Task: estimate the r²SCAN result for BiScF6 [R-3].
Answer: V/N 17.6 Å^3/atom

Q: What does isotropic Eliashberg theory in PBEsol give for ScTiBe2Ge2 [P63/mmc]?
A: The isotropic Eliashberg T_c is 0.0 K.

Q: What does r2SCAN, of the electrons alone, at long wavelengths give for phenakite (Be₂SiO₄)?
A: The index of refraction (n) is 1.656 and the optical birefringence is 0.014.
In experiments on it, the refractive index is 1.654 (phenacite, at 589 nm, single listed index) and the size of the birefringence is 0.016 (phenakite, single crystal, at 589 nm).

Q: What does r2SCAN+rVV10 give for CuLuO₂ [R3̄m]?
A: The V/N is 14.3 Å^3/atom.

Task: estimate the r²SCAN result for BaSb₂Po₅ [P4/mmm].
Answer: net magnetization 0.00 μB/atom

Task: estimate the optB86b-vdW result for PtAgTe₃ [R3m].
Answer: calculated density 8.53 g/cc, decomposition energy ΔE_d (compound minus competing phases) 75 meV/atom and DOS(E_F) 0.40 per eV per atom

Q: What does r²SCAN give for TlHfMg₂ [P4/mmm]?
A: The calculated density is 8.46 g/cc, the decomposition energy ΔE_d (compound minus competing phases) is 28 meV/atom, the E_coh per atom is 2.99 eV per atom and the DOS(E_F) is 0.41 per eV per atom.

Task: estimate the r²SCAN result for AlSi₂O₈P [P1] (remark: without LO-TO splitting).
Answer: ω_max(Γ) 1221 1/cm

Q: What does rev-vdW-DF2 give for InGaS2 [I4/mcm]?
A: The net magnetization is 0.00 μB/atom.

Q: What does G0W0@r2SCAN (with r2SCAN's spin-orbit coupling added) give for PbIrRbH₆ [R3m]?
A: The computed smallest direct gap from G0W0 with spin-orbit coupling is 3.45 eV and the computed energy difference between the lowest direct and fundamental quasiparticle gaps (G₀W₀ including spin–orbit coupling) is 0.07 eV.

Task: estimate the r²SCAN result for K2Ba2TeS4 [C2/m].
Answer: net magnetization 0.00 μB/atom

Q: What does HSE06+D3 give for CdKP [Pnma]?
A: The V/N is 22.4 Å^3/atom.

Task: estimate the r2SCAN+rVV10 result for Ga₃LiNa₂Te₆ [I4̄2d].
Answer: pressure coefficient of the mean refractive index 23.64 10⁻³ per GPa, highest photoelastic stress coefficient 153.8 per TPa, maximum acousto-optical figure of merit n⁶p²/(ρv³) for longitudinal sound waves 56.02 10⁻¹⁵ s³/kg and maximum Brillouin figure of merit n⁷p²/(ρv) 735.1 10⁻⁹ m² s/kg

Task: estimate the HSE06 result for SrRa₂I₆ [Immm].
Answer: computed minimum direct energy gap 4.43 eV

Q: What does r²SCAN give for In₂PtSr [Cmcm]?
A: The V/N is 24.6 Å^3/atom.

Q: What does r2SCAN+rVV10 give for Hf₃GeO₈ [I4̄2m]?
A: The calculated density is 9.50 g/cc, the decomposition energy ΔE_d (compound minus competing phases) is 11 meV/atom and the E_coh per atom is 7.28 eV per atom.

Q: What does r2SCAN+rVV10 give for NiScAs [F4̄3m]?
A: The calculated density is 6.16 g/cc, the decomposition energy ΔE_d (compound minus competing phases) is 19 meV/atom and the E_coh per atom is 5.15 eV per atom.

Task: estimate the r2SCAN, of the electrons alone, at long wavelengths result for Ba₂H₃I [P3̄m1].
Answer: optical birefringence 0.048 and index of refraction (n) 2.055

Task: estimate the HSE06 result for NbSr₃LiO₆ [R3̄c].
Answer: net magnetization 0.00 μB/atom

Q: What does r2SCAN+rVV10 give for Tl₃AsSe₃ [R3m]?
A: The hole effective mass in the heaviest direction is 1.23 m_0, the VB1–VB2 splitting at the VBM is 0.00 eV, the closest approach in energy of the next band to the lowest conduction band in the vicinity of the CBM is 0.95 eV, the minimum VB1–VB2 splitting over states near the VBM is 0.00 eV, the absolute CBM offset between spin channels is 0.00 eV and the energy separation between the VBM and the opposite-spin valence band edge is 0.00 eV.

Task: estimate the r²SCAN result for SnTi₄N₃ [P6₃/mmc].
Answer: majority-minus-minority spin polarisation of the current 0.0 %, ħω_p (minimum over directions) 3.40 eV, highest Drude plasma frequency along any direction 3.95 eV, resistivity–MFP product 13.4 10⁻¹⁶ Ω m², (ρλ)_min (best transport axis) 12.0 10⁻¹⁶ Ω m² and ρ_0λ along the worst transport axis 17.4 10⁻¹⁶ Ω m²

Q: What does HSE06 with spin-orbit coupling give for SnPbS₂ [Pmc2₁]?
A: The HSE06 energy gap without minus with spin-orbit interaction is 0.15 eV.

Task: estimate the r²SCAN result for AgNa₂ [I4/mcm].
Answer: computed band gap 0.00 eV

Q: What does mBJ give for CuFeS2 [I-42d]?
A: The computed E_g^dir − E_g (mBJ) is 0.13 eV.